| formula | symmetry | case | method | remark | result | measured |
|---|---|---|---|---|---|---|
| Zr4AlAsN2 | P-6m2 | on the lattice of Ti4AlAsN2 | GGA-PBEsol | - | phonon-limited basal-plane resistivity at 300 K 21.27 μΩ cm; c-axis electron-phonon resistivity at 300 K 26.50 μΩ cm; λ_ep 0.281; mean free path of electrons at 300 K 10.04 nm | - |
| YAlGa | P-6m2 | on the lattice of YAlSi | GGA-PBEsol | - | phonon-limited basal-plane resistivity at 300 K 19.79 μΩ cm; c-axis electron-phonon resistivity at 300 K 37.44 μΩ cm; λ_ep 0.437; mean free path of electrons at 300 K 6.186 nm | - |
| tetragonal Au₄Ag | I4/mmm | - | r²SCAN | - | phonon-limited basal-plane resistivity at 300 K 2.904 μΩ cm; c-axis electron-phonon resistivity at 300 K 3.956 μΩ cm; λ_ep 0.212; mean free path of electrons at 300 K 29.33 nm | - |
| trigonal Zr₆C₂B | P-31m | with the lattice vectors of Zr₆C₂N | r²SCAN | - | phonon-limited basal-plane resistivity at 300 K 32.20 μΩ cm; c-axis electron-phonon resistivity at 300 K 47.88 μΩ cm; λ_ep 0.316; mean free path of electrons at 300 K 4.999 nm | - |
| trigonal Lu₃N₂ | P-3m1 | with the lattice vectors of Sc₃N₂ | GGA-PBEsol | - | phonon-limited basal-plane resistivity at 300 K 9.442 μΩ cm; c-axis electron-phonon resistivity at 300 K 41.21 μΩ cm; λ_ep 0.182; mean free path of electrons at 300 K 15.41 nm | - |
| Sc4ZrO4 | I4/m | - | r²SCAN | - | phonon-limited basal-plane resistivity at 300 K 46.52 μΩ cm; c-axis electron-phonon resistivity at 300 K 79.10 μΩ cm; λ_ep 0.757; mean free path of electrons at 300 K 2.731 nm | - |
| tetragonal Nb₅Mo₃ | P4/mmm | - | r²SCAN | - | phonon-limited basal-plane resistivity at 300 K 6.659 μΩ cm; c-axis electron-phonon resistivity at 300 K 9.852 μΩ cm; λ_ep 0.373; mean free path of electrons at 300 K 10.06 nm | - |
| hexagonal HfZr₂TiN₄ | P-6m2 | - | r²SCAN | - | phonon-limited basal-plane resistivity at 300 K 36.96 μΩ cm; c-axis electron-phonon resistivity at 300 K 12.16 μΩ cm; λ_ep 0.426; mean free path of electrons at 300 K 7.137 nm | - |
| hexagonal ScTiIr | P-62m | - | r²SCAN | doubtful | phonon-limited basal-plane resistivity at 300 K 279.4 μΩ cm; c-axis electron-phonon resistivity at 300 K 109.7 μΩ cm; λ_ep 1.015; mean free path of electrons at 300 K 1.204 nm | - |
| hexagonal ScAu₅ | P-62m | - | r²SCAN | - | phonon-limited basal-plane resistivity at 300 K 27.46 μΩ cm; c-axis electron-phonon resistivity at 300 K 16.48 μΩ cm; λ_ep 0.546; mean free path of electrons at 300 K 6.333 nm | - |
| CaIr2SiP | I4mm | on the lattice of CaCo2SiP | GGA-PBEsol | - | phonon-limited basal-plane resistivity at 300 K 18.80 μΩ cm; c-axis electron-phonon resistivity at 300 K 8.855 μΩ cm; λ_ep 0.316; mean free path of electrons at 300 K 12.29 nm | - |
| rhombohedral Ta₂W₃Ti₂ | R-3m | with the lattice vectors of Ta₂W₃Mo₂ | GGA-PBEsol | - | phonon-limited basal-plane resistivity at 300 K 28.16 μΩ cm; c-axis electron-phonon resistivity at 300 K 27.84 μΩ cm; λ_ep 0.870; mean free path of electrons at 300 K 2.700 nm | - |
| Ti3BC3 | P4/mmm | on the lattice of Sc3BC3 | r²SCAN | - | phonon-limited basal-plane resistivity at 300 K 49.13 μΩ cm; c-axis electron-phonon resistivity at 300 K 149.5 μΩ cm; λ_ep 0.585; mean free path of electrons at 300 K 4.858 nm | - |
| tetragonal Rh₂NiAl₃ | P4/mmm | - | r²SCAN | - | phonon-limited basal-plane resistivity at 300 K 9.052 μΩ cm; c-axis electron-phonon resistivity at 300 K 12.07 μΩ cm; λ_ep 0.332; mean free path of electrons at 300 K 24.20 nm | - |
| rhombohedral Y₂SiSe | R-3m | with the lattice vectors of Sc₂SiSe | GGA-PBEsol | - | phonon-limited basal-plane resistivity at 300 K 24.10 μΩ cm; c-axis electron-phonon resistivity at 300 K 41.24 μΩ cm; λ_ep 0.244; mean free path of electrons at 300 K 13.14 nm | - |
| tetragonal Cu₅InTe | P4/mmm | - | r²SCAN | - | phonon-limited basal-plane resistivity at 300 K 13.40 μΩ cm; c-axis electron-phonon resistivity at 300 K 26.10 μΩ cm; λ_ep 0.277; mean free path of electrons at 300 K 12.42 nm | - |
| rock-salt hafnium nitride | - | uniaxial strain ∥ [111]: +0.8% | GGA-PBEsol | - | phonon-limited basal-plane resistivity at 300 K 11.28 μΩ cm; c-axis electron-phonon resistivity at 300 K 11.14 μΩ cm; λ_ep 0.719; mean free path of electrons at 300 K 5.976 nm | unstrained HfN (cubic, Fm-3m): resistivity = 33 μΩ cm (298 K); unstrained HfN (fcc, Fm-3m): resistivity = 33 μΩ cm |
| trigonal TiAuZn | P-3m1 | with the lattice vectors of TiRhZn | GGA-PBEsol | - | phonon-limited basal-plane resistivity at 300 K 36.73 μΩ cm; c-axis electron-phonon resistivity at 300 K 12.06 μΩ cm; λ_ep 0.341; mean free path of electrons at 300 K 6.682 nm | - |
| hexagonal Mo₆GeSi₂ | P-62m | - | GGA-PBEsol | - | phonon-limited basal-plane resistivity at 300 K 151.1 μΩ cm; c-axis electron-phonon resistivity at 300 K 54.17 μΩ cm; λ_ep 0.847; mean free path of electrons at 300 K 2.301 nm | - |
| hexagonal YScCTe | P6₃mc | with the lattice vectors of YScCSe | GGA-PBEsol | - | phonon-limited basal-plane resistivity at 300 K 23.51 μΩ cm; c-axis electron-phonon resistivity at 300 K 70.29 μΩ cm; λ_ep 0.222; mean free path of electrons at 300 K 10.65 nm | - |
| tetragonal NbTi₂Mo₅ | I4/mmm | with the lattice vectors of NbW₂Mo₅ | GGA-PBEsol | - | phonon-limited basal-plane resistivity at 300 K 9.561 μΩ cm; c-axis electron-phonon resistivity at 300 K 9.260 μΩ cm; λ_ep 0.499; mean free path of electrons at 300 K 6.791 nm | - |
| trigonal CaMgPd₂Ge₂ | P-3m1 | - | r²SCAN | - | phonon-limited basal-plane resistivity at 300 K 18.34 μΩ cm; c-axis electron-phonon resistivity at 300 K 101.9 μΩ cm; λ_ep 0.799; mean free path of electrons at 300 K 5.669 nm | - |
| trigonal LaHfNi₂Ge₂ | P-3m1 | with the lattice vectors of LaTiNi₂Ge₂ | r²SCAN | - | phonon-limited basal-plane resistivity at 300 K 39.62 μΩ cm; c-axis electron-phonon resistivity at 300 K 45.74 μΩ cm; λ_ep 0.473; mean free path of electrons at 300 K 5.333 nm | - |
| trigonal SrMgAl₂Ge₂ | P-3m1 | - | r²SCAN | - | phonon-limited basal-plane resistivity at 300 K 14.33 μΩ cm; c-axis electron-phonon resistivity at 300 K 83.81 μΩ cm; λ_ep 0.572; mean free path of electrons at 300 K 8.588 nm | - |
| PtAl3 | P-3m1 | - | GGA-PBEsol | - | phonon-limited basal-plane resistivity at 300 K 9.718 μΩ cm; c-axis electron-phonon resistivity at 300 K 13.47 μΩ cm; λ_ep 0.483; mean free path of electrons at 300 K 10.29 nm | - |
| trigonal Ru₂Ni | P-3m1 | under biaxial strain of +2.4% in the (0001) plane, other dimensions fixed | GGA-PBEsol | - | phonon-limited basal-plane resistivity at 300 K 17.14 μΩ cm; c-axis electron-phonon resistivity at 300 K 27.88 μΩ cm; λ_ep 0.811; mean free path of electrons at 300 K 2.750 nm | - |
| Hf4InB2P | P-6m2 | on the lattice of Nb4InB2P | r²SCAN | - | phonon-limited basal-plane resistivity at 300 K 25.46 μΩ cm; c-axis electron-phonon resistivity at 300 K 281.1 μΩ cm; λ_ep 0.520; mean free path of electrons at 300 K 4.823 nm | - |
| trigonal ScPd₂Mg₂ | P-3m1 | with the lattice vectors of ScPd₂In₂ | r²SCAN | - | phonon-limited basal-plane resistivity at 300 K 15.44 μΩ cm; c-axis electron-phonon resistivity at 300 K 15.05 μΩ cm; λ_ep 0.339; mean free path of electrons at 300 K 8.638 nm | - |
| hexagonal TaPdGe | P-6m2 | - | r²SCAN | - | phonon-limited basal-plane resistivity at 300 K 64.89 μΩ cm; c-axis electron-phonon resistivity at 300 K 57.78 μΩ cm; λ_ep 0.942; mean free path of electrons at 300 K 2.288 nm | - |
| tetragonal MgScIrPt | P4mm | - | r²SCAN | - | phonon-limited basal-plane resistivity at 300 K 14.48 μΩ cm; c-axis electron-phonon resistivity at 300 K 7.152 μΩ cm; λ_ep 0.098; mean free path of electrons at 300 K 27.92 nm | - |
| tetragonal ScHfCu₄ | P4/mmm | with the lattice vectors of ScHfAu₄ | r²SCAN | - | phonon-limited basal-plane resistivity at 300 K 33.72 μΩ cm; c-axis electron-phonon resistivity at 300 K 71.09 μΩ cm; λ_ep 0.359; mean free path of electrons at 300 K 7.140 nm | - |
| hexagonal ordered Hf₀.₅Zr₀.₅B₂ | P6/mmm | - | r²SCAN | - | phonon-limited basal-plane resistivity at 300 K 4.803 μΩ cm; λ_ep 0.131; mean free path of electrons at 300 K 45.90 nm | - |